BaAuSn (P63/mmc), -0.75% isotropic strain within the (11-20) plane | PET-MAD-S 1.6 (machine-learned potential) (remark: without LO-TO splitting) | top optical phonon: 145 cm⁻¹
MoZr3Nb2N6 (P-6m2) | PBEsol (remark: without LO-TO splitting) | top optical phonon: 654 cm⁻¹
YCuSeTe (R-3m) | MACE-MPA-0 (machine-learned potential) (remark: doubtful: it relaxed to a cell whose proportions differ from the given one's by over 8%; without LO-TO splitting) | top optical phonon: 211 cm⁻¹
InGaSSe (P63mc), [1-100]–[0001] shear strain: +1.5% | HSE06+D3 (remark: without LO-TO splitting) | top optical phonon: 317 cm⁻¹
K2O (Pnma) | MACE-MPA-0 (machine-learned potential) (remark: without LO-TO splitting) | top optical phonon: 274 cm⁻¹
PdSnSe2 (R-3m) | PBEsol (remark: without LO-TO splitting) | top optical phonon: 149 cm⁻¹
Au3TaSe2Te2 (Cmm2) | PBEsol (remark: without LO-TO splitting) | top optical phonon: 243 cm⁻¹
Sr2SCl2 (P-3m1), constrained to the Ca2SCl2 lattice | optB88-vdW (remark: without LO-TO splitting) | top optical phonon: 279 cm⁻¹